With r2SCAN+rVV10, we obtain for potassium palladium gold hydride (K4PdAuH8) (No. 12) an atomic volume of 18.3 A^3/atom.

With HSE, we obtain for sodium lutetium titanium oxide (Na7Lu3Ti2O12) (No. 3) (remark: without LO-TO splitting) a highest phonon wavenumber at q = 0 (without LO–TO splitting) of 658 1/cm.

With r2SCAN+rVV10, for the best-conducting or the mean polarisation, we obtain for NaTa4O6 (P4/mmm) (remark: above a zero of ε1 at 0.93 eV that is too damped to count) a lowest plasmon energy ħω_p (highest-conductivity or averaged polarization) of 14.16 eV.

With PBEsol, from the optical spectrum, we obtain for the Li-Ag-Au compound LiAgAu2 (No. 123) (wavelength: 633, thickness: 10) a plasma frequency of the conduction electrons of 7.03 eV.

With GGA-PBEsol, we obtain for barium tantalum oxide (BaTaO3) (No. 221) a ρ(300 K) of 8.7 μΩ cm.

With r2SCAN+rVV10, we obtain for LaAsSe (No. 62) a net spin moment of 0.00 μB/atom.

With r2SCAN, averaged at 300 K, we obtain for La2Sn2O7 (Fd-3m) a mean hole effective mass mh* of 1.97 m_e.

With r²SCAN, we obtain for CuGeBO4 (No. 82) a largest principal effective mass of holes of 11.02 m_e, an energy separation to the next band at the valence band maximum of 0.57 eV, a minimum vertical separation between the two lowest conduction bands near the CBM of 3.90 eV and a minimum splitting between the top two valence bands near the VBM of 0.41 eV.

Calculations on CdGaSbS (No. 160) (temperature: 300, grain: 50) with Boltzmann equation in PET-MAD (on a structure that the potential relaxed and DFT didn't) yield a phonon mean-free-path at a normalised accumulated thermal conductivity of 0.5 at room temperature (Peierls–Boltzmann equation, ML interatomic potential) of 147.1 nm and a direction-averaged κL for 50 nm grains at room temperature from the phonon BTE with an MLIP of 3.6 W m⁻¹ K⁻¹.

Calculations on the Li-Pd compound LiPd (No. 187) with r²SCAN yield a 300 K resistivity of 8-nm-wide square nanowires calculated with the r²SCAN functional of 7.8 μΩ cm.

With HSE06 with spin-orbit coupling where it matters, we obtain for double perovskite barium calcium tungsten oxide (No. 225) (carriers: both) an electron band mass of 0.84 m_e.

Calculations on LuMgCd2 (Fm-3m) with r²SCAN yield an atomic volume of 22.1 A^3/atom.